HSE06 with independent particles gives tetragonal Cs3MnF7 [No. 127] (wavelength: 193) a HSE06 absorption coefficient at 193 nm of 7.07 per μm, an ion-clamped IPA dielectric constant computed on HSE06 bands of 2.46 and a constringence from HSE06 hybrid-functional bands of 53.6.